Computed values

Compound & Space group & System & Theory & Lattice constant a [Å] & Lattice constant b [Å] & Lattice constant c [Å] & Density [g/cm³] & Mean distance to the nearest neighbour [Å] & Shortest distance from N to its first shell of neighbours [Å] \\
\hline
Nb4WCr3N4 (niobium tungsten chromium nitride) & No. 38 & +0.5% strain applied along the [100] axis & r2SCAN & 3.050 & 6.049 & 14.94 & 9.252 & 2.094 & 2.027 \\